| compound | space group | method | result |
|---|---|---|---|
| LaSc2Al | P4/mmm | r2SCAN meta-GGA | interband ε2 (3 eV) 9.6; interband ε2 (5 eV) 6.0 |
| CsRbIn2Br8 | I-4 | r²SCAN+rVV10 | distance to the next valence band 0.00 eV |